First-principles data

We ran harmonic transition-state theory on r²SCAN+rVV10//rev-vdW-DF2 on HCOOH(a) → HCOO(a) + H(a) on the Ru(10-11) facet (remark: the same calculation in rev-vdW-DF2 missed its lab check on barriers) and found that its lg(k_fwd/s⁻¹) at 200 °C is 10.2, its lg(k_fwd/s⁻¹) at 300 °C is 11.0, its lg(k_fwd/s⁻¹) at 400 °C is 11.6, its lg(k_rev/s⁻¹) at 300 °C, site-normalised, unit coverages is 0.0 and its log₁₀ of the surface reaction probability per collision from the gas phase at 300 °C is 0.0.

We ran HSE06 on r²SCAN geometries on an H atom (of a hydroxyl; nearest O at 0.983 and 1.88 Å; its O has In at 2.14 Å (which has 6 O), In at 2.20 Å (6 O)) at interstitial H (charge -1; as a hydroxyl; nearest metals Zn at 2.5 Å, In at 2.5 Å, In at 2.5 Å, In at 2.7 Å and Zn at 2.9 Å) in non-crystalline In–Ga–Zn oxide with [In]:[Ga]:[Zn] = 4:2:3 (remark: such values missed their lab check, which had only other elements; a learned potential made the glass; it may ionize in a larger cell; metals trap two of the electrons, and in HSE06 such forms are almost never as stable as charge +1) and found that its nuclear quadrupole coupling constant C_Q of ²H is 0.238 MHz and its electric field gradient asymmetry parameter is 0.07.

We ran r²SCAN+rVV10 on the reaction O-H* + HfCl4 → O-HfCl3* + HCl at a full inhibitor layer of butylphosphonic acid (bound by BuPO3H2 + OH* → PC4H10O3* + H2O; 3.3 per nm²) on OH-terminated amorphous HfO2 (6.7 OH nm⁻²) (1.19 nm² of surface per supercell) (remark: one patch of a glass that a learned potential made) and found that its atoms-in-molecules (AIM) charge of the reacting O atom at the transition state is -1.33 e, its atoms-in-molecules (AIM) charge of the reacting H atom at the transition state is 0.38 e, its atoms-in-molecules (AIM) charge of the reacting Hf atom at the transition state is 2.57 e and its atoms-in-molecules (AIM) charge of the reacting Cl atom at the transition state is -0.37 e.

We ran DD-r²SCAN on the vacancy-Zr pair (V_N–Zr_Al) in wurtzite aluminium nitride (lowest-energy structure taken separately for each charge) (remark: not checked against measurements) and found that its defect relaxation volume for q = 0 is 6.4 Å³, its formation energy sensitivity to equibiaxial tensile strain in the (001) plane for the defect with charge 0, ∂E_form/∂ε is -183 meV/%, its strain derivative of the defect formation energy for uniaxial stress along [100] (tensile strain positive), charge state 0, minimum over defect orientations is -104 meV/% and its rate of change of the formation energy with uniaxial-stress tensile strain along [100], q = 0, highest value over orientations is -46 meV/%.

We ran LC-ωPBE-D3(BJ)/SMD//B3LYP-D4 on the splitting of the Ti–N bond of Ti(OH)3-NH2 (a molecular model of the oxidised surface of titanium nitride) on reaction with H3PO4 in water (3 additional explicit H₂O, etchant at 1 mol L⁻¹, path starting with binding of the new group at the metal center) (remark: this method missed its lab check; includes the metal's uptake of water; the metal may hold too few waters) and found that its free energy of the product complex with respect to the isolated reactants at 25 °C is -53.9 kJ mol⁻¹.

We ran CCSD(T)//ωB97X-D3(BJ) on gaseous SbF4 (name: antimony tetrafluoride) (remark: not checked against measurements) and found that its vertical IE is 11.17 eV, its ionization energy (adiabatic) is 9.62 eV, its VEA is 3.63 eV, its adiabatic electron affinity EA_ad is 4.64 eV and its first VDE of the corresponding monoanion is 5.40 eV.

We ran detailed balance with unit sticking on rev-vdW-DF2 on AlHF2(ads) on Al3Ta(110) with Al termination (remark: this method missed its lab check on binding energies) and found that its log10 of the desorption rate constant in s⁻¹ at 200 °C is -4.3, its log10 of the desorption rate constant in s⁻¹ at 300 °C is -0.6 and its log10 of the desorption rate constant in s⁻¹ at 400 °C is 2.0.

We ran ωB97M-V//ωB97X-D3(BJ) on gaseous RuF(CO)⁻ (triplet, anion of: carbonylfluororuthenium) (remark: the singlet is spin-contaminated, so the true gap is probably about twice this) and found that its ΔE(triplet → singlet) excluding zero-point energy is 0.31 eV.

When magnesium-doped ZnO, rocksalt phase, doping level 58.3% of cation sites (zero stress, one Mg28Zn20O48 special quasirandom structure (SQS)) is calculated with GGA-PBEsol (remark: not checked against measurements), the cell parameter a is 4.236 Å.

We ran DFT-LDA on 3L-MoSe2 in the AbA/BcB/CaC configuration (site order: bottom to top, uppercase = anion) (remark: not checked against measurements) and found that its computed E_gap is 0.9 eV.

We ran HSE06 on r²SCAN geometries on an O atom (bonded to 3 Ga; 3.71 Å from the defect) at an O vacancy (charge 0; the missing O was bonded to 3 Ga; nearest metals Ga at 1.5 Å, Ga at 1.6 Å, Ga at 2.2 Å, Ga at 3.5 Å and Ga at 3.9 Å) in amorphous oxide of In and Ga in the atomic ratio 1:5 (remark: such values missed their lab check; a learned potential made the glass) and found that its NQCC C_Q for ¹⁷O is 5.07 MHz.

We ran rev-vdW-DF2 on an ordered monolayer of the phosphonic acid C4H11O3P (R-PO(OH)2 → RPO3H* + ½ H2, R = butyl) on bare Cu(111) (4.55 molecules per nm², 1 per cell) (remark: this kind of calculation missed its lab check; such tilts were far too large) and found that its off-normal tilt of the molecular chains is 19 deg.

When Co(H2O2)(O2)(H2O)4⁺ (aq) (octahedral, quintet, ligand bound by 1 O and 1 OH, protonated at O and coordinated O; ligand, in any protonation state: peroxide) is calculated with ωB97M-V/SMD//B3LYP-D4 with no outer waters (remark: a ligand is largely a radical, so the oxidation state is only formal), the HOMO level is -8.960 eV, the LUMO energy level (E_LUMO, potentially a diffuse state) is -0.144 eV, the ΔE_solv (continuum model) is -414.6 kJ mol⁻¹ and the molecular dipole moment referenced to the center of mass is 15.75 D.

We ran r²SCAN on a Ga atom (bonded to 6 O; 3.67 Å from the defect) at an O vacancy holding one H (charge -1; as H on metal; the missing O was bonded to 1 In, 1 Ga and 2 Zn; nearest metals Zn at 1.9 Å, Zn at 1.9 Å, In at 2.5 Å, Ga at 2.9 Å and In at 3.4 Å) in non-crystalline In–Ga–Zn oxide with [In]:[Ga]:[Zn] = 1:1:2 (remark: such values missed their lab check; a learned potential made the glass; it may ionize in a larger cell; metals trap two of the electrons, and in HSE06 such forms are almost never as stable as charge +1; includes a lasting rearrangement of the glass) and found that its ⁷¹Ga quadrupole coupling constant (C_Q) is 18.1 MHz and its electric field gradient asymmetry parameter is 0.10.

We ran optB88-vdW//rev-vdW-DF2 on HN(CH3)2 on Si/Ti-terminated Ti5Si3(0001) (remark: the same calculation in rev-vdW-DF2 missed its lab check; the program warned about an electronic state) and found that its Ead (negative = bound) is -1.46 eV and its energy of formation from CH4(g), NH3(g) and H2(g) is 0.41 eV.

When CaAuAl [Pnma] (r²SCAN meta-GGA geometry, axes labelled c, a, b from longest to shortest) is calculated with LAK + Boltzmann transport with a constant mean free path (remark: not checked against measurements), the orbital contribution to the transverse MR ratio (3-axis avg., B·λ = 100 T·nm) is 1.9 %, the orbital contribution to the transverse MR ratio (3-axis avg., B·λ = 1000 T·nm) is 45 %, the longitudinal orbital MR (three-axis average, field × mean free path = 100 T nm) is 0.85 % and the longitudinal orbital MR (three-axis average, field × mean free path = 1000 T nm) is 16 %.